DFT results

Crystal  Space group  Case  Functional  Remark  Surface energy γ [J/m^2]
BaCaZnAs2 (010)  #36  film 8.5 angstroms in thickness  r²SCAN  -  0.7
MoPtNi2 (100)  #139  film 9.3 angstroms in thickness  LDA  doubtful: it includes the strain energy of another functional's geometry  2.9
Fe2Pd8Au (110)  #12  film 11.2 angstroms in thickness  HSE06  doubtful: it includes the strain energy of another functional's geometry  1.6
Ni6SnTe2  I4mm  (100) surface, 3.7 Å film  MACE-MPA-0 (machine-learned potential)  -  1.1
Zn5SeTe4 (100)  #119  film 6.4 angstroms in thickness  HISS  doubtful: it includes the strain energy of another functional's geometry  0.3
MgLaSc2Pd4  R-3m  (11-20) surface, 4.6 Å film  HSE06  doubtful: it includes the strain energy of another functional's geometry  1.1
MgCu5  R32  (10-10) surface, 5.2 Å film  MACE-MPA-0 (machine-learned potential)  -  1.2
Ga2Al2PSb3  Cm  (010) surface, 6.3 Å film  HSE06  -  0.6